the gas-phase reaction Ti(N(CH3)2)2Cl2 → Ti(CH3NCH2)Cl2 + HN(CH3)2 by optB88-vdW//PBE0-D3(BJ) (remark: the same calculation in ωB97M-V missed its lab check on main-group barriers; the saddle lies below the separated products) -> activation enthalpy ΔH‡ at 298 K, one step 151.6 kJ mol⁻¹
gaseous MoCl2(NCMe), name: (acetonitrile)dichloromolybdenum by ωB97M-V//ωB97X-D3(BJ) (remark: not checked against measurements; a ground state's spin is unsure) -> adiabatic electron affinity (EA_a) 1.80 eV, vertical photodetachment energy of the anion 2.45 eV
cubic Si (Fd-3m), palladium interstitial at a coherent twin boundary (CTB) lying on (111), charge 0 by PBEsol on rescaled r2SCAN geometries (VASP) (remark: not checked against measurements) -> segregation energy at the lowest-energy site in the fault (negative = bound) 0.009 eV
rock salt ZnO with Li on 25% of the cation sites and Sc on 25% of the cation sites, stress-free, one quasi-random Zn24Li12Sc12O48 cell by DFT-LDA (remark: the same calculation in r2SCAN+rVV10 missed its lab check) -> energy relative to the wurtzite phase -110.9 meV per formula unit
F-terminated β-Ga<sub>2</sub>O<sub>3</sub>(010) (11.6 F/nm²), reaction GaI* + F* + SiI4(g) → GaI2* + SiFI3(g) at a top Ga atom (originally bonded to 3 F and 2 O), 1.37 nm² cell by ωB97M-V//r2SCAN+rVV10 (remark: not checked against measurements; a state may be metastable; the surface is metastable, as it has a lower form) -> reaction energy of ligand uptake -0.18 eV
a-In–Ga–Zn–O with cation ratio In:Ga:Zn = 10:1:1, O atom (bonded to 2 In, 1 Ga and 1 Zn at 1.86 to 2.57 Å), defect-free, quenched sample 1 by r2SCAN with semicore states (remark: such values missed their lab check; a learned potential made the glass) -> ¹⁷O quadrupole coupling constant (C_Q) 2.35 MHz
clean NiSi(010) surface (indexed in Pnma with b as the shortest axis), surface Ni atom (bonded to 4 Si, and to Br of the adsorbate; 0.2 Å above the adsorbate-free surface's top heavy atom) beside intact adsorbed SiBr4, coverage 0.89 per nm² by r2SCAN+rVV10 (remark: the thin slab distorts; the surface is metastable, as it has a lower form; at best metastable, as a reacted form is lower) -> shortest Ni–Si bond length 2.24 Å, longest Ni-Si bond distance 2.36 Å, interatomic distance of the Ni-Br bond (substrate to adsorbate) 2.57 Å
bare (110) face of molybdenum, tetrakis(dimethylamido)hafnium adsorbed on a full inhibitor layer of pyridine (bound by pyridine → C5H4N* + ½ H2; 4.6 per nm²), 1.54 nm² cell by optB88-vdW//r2SCAN+rVV10 (remark: not checked against measurements) -> adsorption energy for molecular (undissociated) adsorption, negative if favourable -0.88 eV
gas-phase dissociation NbMe3⁻ → NbMe2 + CH3⁻ by ωB97M-V//ωB97X-D3(BJ) (remark: not checked against measurements) -> fragmentation energy at 0 K 3.45 eV
fluorinated bixbyite In<sub>2</sub>O<sub>3</sub>(111) with 3.4 F/nm², ligand transfer F* + Al(CH3)3 → CH3* + AlF(CH3)2, which hands CH3 to a top In atom (originally bonded to 3 O and 3 F), 1.78 nm² cell by HSE06-D3(BJ)//r2SCAN+rVV10 (remark: r2SCAN+rVV10 missed its lab check on barriers; a higher saddle may lie on the way) -> intrinsic barrier from the adsorbed state 1.15 eV, transition-state energy relative to the separated reactants -0.66 eV, reverse reaction barrier with the products still adsorbed 2.10 eV, largest cumulative energy rise from any state to a later one on the reaction and desorption pathway 2.57 eV
gas-phase dissociative ionization e⁻ + InMe(OH) → InMe⁺ + OH + 2 e⁻ by PBE0-D3(BJ)//ωB97X-D3(BJ) (remark: not checked against measurements) -> thermodynamic threshold energy at 0 K 9.71 eV
gas-phase ion-pair formation e⁻ + ZrCl2(NEt2) → ZrCl(NEt2)⁺ (rearranged) + Cl⁻ + e⁻ by r2SCAN-D4//ωB97X-D3(BJ) (remark: not checked against measurements) -> thermodynamic threshold energy at 0 K 7.58 eV
slab of Pca2_1 Hf<sub>0.5</sub>Zr<sub>0.5</sub>O<sub>2</sub>(001) in contact on both sides with the Si face of short-circuited MoSi<sub>2</sub>(001) electrodes, 8 cation planes thick, ordered alloy, tetragonal MoSi2 strained to fit the film, abrupt single-domain model, polarization counted from cubic fluorite, polarized from bottom to top, with one O moved from the film's outermost layer into the electrode at the top interface, one per 53 Å², neutral cell, planes counted from the interface that the polarization points away from by r2SCAN+rVV10 (remark: not checked against measurements) -> avg. cation Bader charge, cation plane no. 7 2.66 e, avg. cation Bader charge, cation plane no. 8 2.25 e
polar o-Hf<sub>0.25</sub>Zr<sub>0.75</sub>O<sub>2</sub> with 6.25% of the cations replaced by Ba and 3.12% of the O sites left vacant as compensation, stress-free, one quasi-random Zr23Hf7Ba2O62 cell by r²SCAN (remark: not checked against measurements) -> Hill-averaged bulk modulus 175 GPa, G<sub>VRH</sub> 91 GPa
monoclinic HfO<sub>2</sub>, P<sub>O</sub>, on the O site with 4 Hf neighbours at a mean 2.20 Å, net spin 0 μB at charge +3 and 1 μB at charge +2, in a metastable form at charge +2 by DD-r2SCAN (remark: it has rearranged away from the named sites; one charge is never the lowest (negative U)) -> configuration coordinate displacement ΔQ for the +3/+2 transition 3.44 amu^½ Å, largest atom displacement on changing charge state, +3/+2 0.24 Å
breaking of the Si-Sn bond in a cluster model of SiGeSn, SiH<sub>3</sub>-SnH<sub>3</sub>, on reaction with F⁻ in the aqueous phase, 3 further explicit waters, etchant at 1 mol/L, associative path by LC-ωPBE-D3(BJ)/SMD//B3LYP-D4 (remark: this method missed its lab check; no saddle was found, so a constrained structure stands in for it) -> Gibbs free energy of TS2 (Si–Sn bond cleavage) relative to the separated reactants at 25 °C 65.4 kJ mol⁻¹, ΔG(TS3, Si–O formation) vs. separated reactants at 25 °C 57.8 kJ mol⁻¹
T-phase (P42/nmc) Hf<sub>0.5</sub>Zr<sub>0.5</sub>O<sub>2</sub> (101) film with 2 layers of metal ions and vacuum on both sides, indexed on a 3.6 × 3.6 × 5.2 Å cell, Hf and Zr in alternate planes, with 4 × (O replaced by 2 F) on each face per 45 Å² cell by r2SCAN+rVV10 (remark: not checked against measurements; the film left that phase as it relaxed, and what it became depends on the search; the phase may yet survive in DFT) -> effective co-ordination number of cation layer 1, counting inwards from each face and averaging the two 6.15
reaction Pt(CH3)2(cod)(g) + 2 SiH2Cl2(g) → PtSi(s) + CH2CHCCH(g) + SiCl2(g) + 2 C2H2(g) + 3 H2(g) + 2 CH3(g) + 2 HCl(g), cod: 1,5-cyclooctadiene by rev-vdW-DF2 (remark: this method missed its lab check, putting depositions too far uphill) -> E<sub>elec</sub>(products) − E<sub>elec</sub>(reactants) 12.39 eV, reaction free energy at 200 °C with each gas at 1 bar 5.41 eV, reaction free energy at 300 °C with each gas at 1 bar 4.17 eV, reaction free energy at 400 °C with each gas at 1 bar 2.93 eV
benzene adsorbed on a free monolayer of MoS2, coverage 0.72 per nm², intact by HSE06-D3//r2SCAN+rVV10 (remark: not checked against measurements) -> adsorption energy (negative if bound) -0.70 eV
an isolated pair of neutral Cu and Bi atoms, lowest electronic state found, classical scattering by the repulsive part of the potential, by centre-of-mass energy by scalar-relativistic r2SCAN (remark: not checked against measurements) -> momentum-transfer cross section at 100 eV 4.74 Å², momentum-transfer cross section at 300 eV 3.09 Å², momentum-transfer cross section at 1000 eV 1.74 Å², momentum-transfer cross section at 3000 eV 0.967 Å²
amorphous InZnO_x (In/Zn = 2/1), In atom (bonded to 4 O and 1 H; to 5 O without the defect; 2.22 Å from the defect) at an O vacancy holding two H (charge 0; as two H on metals; the missing O was bonded to 4 In; nearest metals In at 2.1 Å, In at 2.2 Å, In at 2.7 Å, In at 3.0 Å and In at 3.5 Å) by LAK on r2SCAN geometries (remark: such values missed their lab check, which had only other elements; a learned potential made the glass; the structure isn't a minimum in HSE06) -> QCC C_Q for In-115 184 MHz
gas-phase reaction SnH2 → SnH + H by ωB97M(2)//PBE0-D3(BJ) (remark: spin-orbit coupling is treated only roughly) -> enthalpy of bond dissociation at 298 K 252.7 kJ mol⁻¹
InAs (F-43m) with Si on 6.25% of the As sites (1.1×10²¹ cm⁻³), periodic array of neutral dopants, at the undoped r2SCAN+rVV10 lattice, no spin-orbit coupling by LAK on r2SCAN geometries (remark: not checked against measurements) -> band velocity renormalization v/v<sub>undoped</sub> at the Fermi surface (corrected for Brillouin-zone folding) 1.03, spectral weight of the unfolded band at the Fermi surface 79 %, Si-projected weight of the band at E<sub>F</sub> 8.9 %, replaced-atom character of the undoped band at the Fermi surface 4.5 %
zircon (ZrSiO<sub>4</sub>), V<sub>Zr</sub>, charge +1, spin 1/2, about C1 symmetry, nucleus: O with 1 Si at 1.63 Å and 2 Zr at 2.11 to 2.32 Å, 2.77 Å from the atom with the most spin by r2SCAN on HSE06 geometries (remark: the state is in doubt; the sign means little, as η is near 1) -> nuclear quadrupole coupling constant of ¹⁷O 2.60 MHz